Calculated properties

When Sn2PbSeTe2 [P3m1] is calculated with PBE, the volume is 32 Å³ per atom.